First-principles data

| compound | system | functional | remark | lowest defect formation energy over all sites, charge state +2 [eV] |
|---|---|---|---|---|
| an O vacancy in amorphous In-Ga-Zn oxide (In:Ga:Zn = 2:1:2) | 161-atom sample no. 7, Fermi level at the conduction band minimum, against ½O2 | r²SCAN | a learned potential made the glass; not checked against measurements; corrected for the glass's own relaxation | 1.69 |